formula; symmetry; case; theory; remark; result
the reaction H2O2* → OOH* + H* on Mo(110) precovered with 10.7 O per nm²; -; 1.12 nm² cell; r²SCAN+rVV10//rev-vdW-DF2; "the same calculation in rev-vdW-DF2 missed its lab check on clean surfaces' barriers; the layer rearranges into a lower form than its reference; a bond is so stretched that an adsorbate may be little more than its pieces; a pose with a barely broken bond is lower; includes a transfer of charge that depends on the cell, and is probably overstated; an adsorbed state may be short-lived; the layer has a lower arrangement that the search missed; only an estimate, as no saddle converged"; reverse activation barrier from the separately adsorbed products 2.09 eV
amorphous In-Ga-Zn oxide (In:Ga:Zn = 4:2:3); -; "In atom (neighbours O at 2.03, 2.13, 2.15, 2.20 and 2.21 Å; nearest metal Ga at 2.96 Å; 4.95 Å from the defect) at an O vacancy holding one H (charge 0; as H on metal; the missing O was bonded to 1 In, 1 Ga and 1 Zn; nearest metals Ga at 2.1 Å, Zn at 2.2 Å, In at 2.5 Å, Zn at 3.0 Å and Zn at 3.5 Å)"; HSE06 on r²SCAN geometries; "not checked against measurements; a learned potential made the glass; it may ionize in a larger cell; this method's Ga and In couplings were 30 to 70% too small in two measured radicals; the isotropic part lacks core polarization; this form is never the stable one in HSE06"; "isotropic ¹¹⁵In hyperfine coupling 197 MHz; principal ¹¹⁵In hyperfine value (smallest in size) 186 MHz; principal ¹¹⁵In hyperfine value (middle in size) 187 MHz; principal ¹¹⁵In hyperfine value (largest in size) 219 MHz"
non-crystalline Si4O5N2; -; reaction Si-O + H2 → Si-H + H-O of one molecule with one Si-O bond, for cleavage of one 1.65 Å bond chosen for its low transition- and final-state energies, with attack on Si bound to 2 O and 2 N, the leaving O bridging 2 Si at 91°; r²SCAN+rVV10; "a learned potential made the glass; other bonds change too"; zero-point correction to the transition-state energy (relative to the free gas and the empty glass) 0.14 eV
cubic SiC (carborundum); F-43m; relaxed [100] tensile loading at a fixed hydrostatic pressure of 8 GPa, with the pressurized crystal as the stress and strain reference; r2SCAN meta-GGA; on a coarse k-mesh that may miss the band edges; band gap (at r2SCAN's highest stress) 0.00 eV
WC; P-6m2; free-standing 1.49 nm diameter [10-10] nanowire, 84 atoms per repeat, as W42C42; RPBE on rescaled r²SCAN geometries; not checked against measurements; "excess energy over the bulk crystal (0 K) 0.694 eV/atom; excess energy per nominal surface area (0 K) 3.90 J/m²"
rutile tin(IV) oxide; -; Al–Al complex (Al_Sn–Al_Sn), charge 0, spin 1, about C1 symmetry, nucleus: Al with 6 O at 1.84 to 2.12 Å, part of the defect, 2.12 Å from the atom with the most spin; PBEsol on HSE06 geometries; not a gapped ground state in this method; net spin on the atom (in its Voronoi cell) -0.011 electrons
a free-standing (10-10) film of 4 cation layers cut from hexagonal (P-3m1) La2O3; -; indexed on a 3.9 × 3.9 × 6.1 Å cell, 2×1 cell, with 2 H2O taken up on each face per 48 Å² cell; r²SCAN+rVV10; "not checked against measurements; sensitive to the arrangement of H"; "spacing between cation layers 1 and 2 (counted from the face with the higher vacuum level) 3.344 Å; spacing between cation layers 2 and 3 (counted from the face with the higher vacuum level) 3.431 Å; spacing between cation layers 3 and 4 (counted from the face with the higher vacuum level) 3.355 Å"
a-InGaZnO (In:Ga:Zn = 5:1:3); -; "O atom (bonded to 2 In and 2 Zn; 2.39 Å from the defect) at interstitial H (charge -1; as a hydroxyl; nearest metals In at 2.5 Å, In at 2.5 Å, Zn at 2.5 Å, In at 2.6 Å and In at 2.7 Å)"; LAK on r²SCAN geometries; "such values missed their lab check; a learned potential made the glass; it may ionize in a larger cell; metals trap two of the electrons, and in HSE06 such forms are almost never as stable as charge +1; includes a lasting rearrangement of the glass"; quadrupole coupling C_Q of ¹⁷O -2.57 MHz
amorphous In-Ga oxide (In:Ga = 1:2); -; "Ga atom (neighbours O at 1.81, 1.84, 1.85 and 1.85 Å; nearest metal In at 3.07 Å; 2.44 Å from the defect) at interstitial H (charge +1; as a hydroxyl; nearest metals Ga at 2.4 Å, In at 2.8 Å, Ga at 2.8 Å, In at 3.0 Å and Ga at 3.1 Å)"; LAK on r²SCAN geometries; "such values missed their lab check; a learned potential made the glass"; "quadrupole coupling C_Q of ⁷¹Ga -13.3 MHz; field-gradient asymmetry η 0.71"
surface reaction SiBr3Cl* → SiBr3* + Cl* over ZrSi2(021), Si-terminated, axes c < a < b; -; -; RPBE//rev-vdW-DF2; DFT didn't follow the whole path; energy of the transition state relative to the gas-phase reactant 0.86 eV
NH2/NH-terminated β-Si3N4(0001) (6.0 NH2 nm⁻², 6.0 NH nm⁻²); -; "band of the C-C stretch of CH bonded to two C and Ru (mixed with the bend of CH bonded to two C and Ru; the higher in wavenumber of 2 such; 2 modes per cell) at the reacting site after the step N-H* + RuCp2 → N-Ru(C5H5)* + CpH, cell area 1.5 nm²"; DFT (PBEsol); "not checked against measurements; the product may have lower forms"; infrared intensity (per cell, field normal to the surface) 1.4 km/mol
aqueous-phase scission of the silicon–oxygen bond in SiF3-OSi(OH)3 (a molecular model for SiO2) by the OH⁻ ion; -; extra explicit waters: 2, etchant: 1 M, mechanism: associative; LC-ωPBE-D3(BJ)/SMD//B3LYP-D4; this method missed its lab check; "Gibbs energy barrier at 25 °C (largest rise from the reactants or any minimum reached first) 69.6 kJ/mol; log10 of the Eyring rate per bond in s⁻¹ (25 °C, 1 mol/L of etchant) 0.6"